Calculated properties

Within r2SCAN+rVV10, F-43m BN(110) on R-3m Sb2Te3(0001) is found to have a work of interfacial separation of 0.349 J/m², a shortest nearest-neighbour distance across the interface of 3.23 Å and an interface dipole of 0.227 eV.
Within r2SCAN+rVV10, Ar(111) on Nb2O5(001) is found to have a work of interfacial separation of 0.112 J/m², a shortest nearest-neighbour distance across the interface of 3.17 Å and an interface dipole of -0.0862 eV.
Within r2SCAN+rVV10, Cu2SnTe3(010) on AgInS2(101), fit 2 (remark: this method failed a lab check: work of separation) is found to have a work of interfacial separation of 0.592 J/m².
Within r2SCAN+rVV10, RbNdS2(10-14) on tetragonal BaTiO3(210) is found to have a work of interfacial separation of 1.26 J/m², a shortest nearest-neighbour distance across the interface of 2.41 Å and an interface dipole of -0.237 eV.
Pd(110) on LiZnP(110) was studied in r2SCAN+rVV10 (remark: this method failed a lab check: work of separation), where its work of interfacial separation equals 2.71 J/m².
Within r2SCAN+rVV10, As2Te3(001) on Bi2Te2Se(0001) is found to have a work of interfacial separation of 0.292 J/m², a shortest nearest-neighbour distance across the interface of 3.36 Å and an interface dipole of 0.0457 eV.
Pm-3m HoTl(100) on I4/mmm Ba2PbO4(001) was studied in r2SCAN+rVV10 (remark: this method failed a lab check: work of separation), where its work of interfacial separation equals 3.44 J/m².
NdScO3(101) on Ge(100), fit 3 was studied in r2SCAN+rVV10, where its work of interfacial separation equals 1.57 J/m², its shortest nearest-neighbour distance across the interface equals 1.84 Å and its interface dipole equals -1.81 eV.